formula; space group; system; theory; remark; result
Ta2MoN3; Pmc21; neutral N vacancy (next to 5 Ta), 24-atom cell, from the pure elements; r2SCAN+SOC; doubtful: it includes the strain energy of another functional's geometry; defect formation enthalpy ΔHf 3.36 eV
monoclinic Ba2OHI; C2/m; -; OFR2; -; electron band mass 1.32 mₑ
monoclinic Ga6Zr9HfO2; C2/m; middle one of the dopant pairs; r²SCAN; -; shortest Hf–Hf distance 4.716 Å
Cr2WMoN4; P-6m2; (11-20) surface, 7.0 Å film; PBEsol; doubtful; E_surf 2.62 J/m2
orthorhombic Ti3Ba4O10; Fmm2; -; HISS; -; "calculated widest band gap in the vicinity of the Fermi level 4.575 eV; calculated gap between the highest occupied and lowest unoccupied levels 4.575 eV"
ErZn2; Imma; (110) surface, 3.7 Å film; PBEsol; -; "electron spin polarization in an energy window around EF -79.23 %; largest local magnetic moment (spin contribution) 2.330 μ_B"
tetragonal ScYN2; I41/amd; (001)-oriented surface, d_slab = 7.0 Å; LDA; -; CBM depth below vacuum 3.44 eV
rhombohedral TiSTe; R-3m; freestanding sheet, 1L nanosheet; HSE06+D3(BJ); doubtful; workfunction 4.51 eV
tetragonal Sn2Pb3SSe4; I4/mmm; -; vdW-DF-cx; -; calculated gap between the highest occupied and lowest unoccupied levels 0.000 eV
FePt5; C2/m; Al substituting for Pt (site 2 of 3), 1 in 40; r²SCAN; -; "average DOS within approximately ±0.4 eV of the Fermi level 0.820 states/eV per atom; electron spin polarization in an energy window around EF -0.22 %; net spin magnetic moment per cell 0.297 μ_B; largest local magnetic moment (spin contribution) 3.519 μ_B"
monoclinic Ga2In3P2Sb3; Cm; neutral vacant Ga site (Va_Ga) (next to 4 Sb), cell size N_atoms = 30; r²SCAN; -; "mean outward NN displacement Δr around the defect -0.320 Å; maximum atomic displacement in the host lattice 0.435 Å"
CsF2; -; (001)-oriented slab, ~11 Å thick; HSE06; doubtful: the average over energy may be far from the value at the Fermi level itself, and can even change the other way; average DOS within approximately ±0.2 eV of the Fermi level 0.890 states/eV per atom
trigonal HgCdMg2Se4; P3m1; -; PBEsol; -; frequency of the lowest Γ-point optical mode (negative values denote imaginary frequencies) 22.81 1/cm
orthorhombic TiCl2; Fmm2; freestanding sheet, thickness of 4 layers; MS1; -; ionization potential (IP) 4.18 eV
monoclinic Zr2Hf3S5Se5; Cm; -; LDA; -; directionally averaged hole effective mass (harmonic mean) 0.265 mₑ
TiScSi; -; (001)-oriented slab, thickness ≈ 7 Å, indices referred to the ordered cell, Zr substituted for the outermost Sc; PBEsol+DMFT; -; calculated band gap Eg 0.00 eV
tetragonal Pt3RuZr2Si4; P-4m2; Ta-on-Zr substitution (Ta_Zr), 1/8 substitution; r²SCAN; -; "length of lattice vector a 3.885 Å; lattice parameter c 10.53 Å; doped-site bond distance d_avg, averaged over the 12 nearest neighbours 2.958 Å; ΔV_atom/V_atom -0.540 %"
WSSe; P-6m2; I substituting for S, 1 in 8; rev-vdW-DF2; -; substitutional energy 2.30 eV
cubic RuSr2H6; Fm-3m; -; OFR2; -; calculated band gap Eg 2.36 eV
SrPtIn; P213; (001) surface, 14.0 Å film; HISS; -; workfunction 3.60 eV
tetragonal GaNi14Mo; P4/mmm; neutral H interstitial (H_i), cell size N_atoms = 32; GAM; -; "average DOS within approximately ±0.4 eV of the Fermi level 1.242 states/eV per atom; electron spin polarization in an energy window around EF -53.03 %; net spin magnetic moment per cell 9.803 μ_B; largest local magnetic moment (spin contribution) 0.808 μ_B"
orthorhombic SnZr2; Pnma; neutral Sn-on-Zr antisite defect (Sn_Zr) (site 2 of 2), in the zirconium-rich limit, using a cell of 24 atoms; r²SCAN; -; defect formation enthalpy ΔHf 2.31 eV
tetragonal TiKF2Cl2; P4/mmm; -; vdW-DF-C09; -; "average DOS within approximately ±0.4 eV of the Fermi level 0.402 states/eV per atom; electron spin polarization in an energy window around EF 96.00 %; largest local magnetic moment (spin contribution) 0.913 μ_B"
La2CoMnO6; R-3; Re substituting for Mn, 1 in 4; r2SCAN+rVV10; doubtful; "average DOS within approximately ±0.4 eV of the Fermi level 0.145 states/eV per atom; electron spin polarization in an energy window around EF -57.02 %; net spin magnetic moment per cell 17.29 μ_B; largest local magnetic moment (spin contribution) 2.924 μ_B"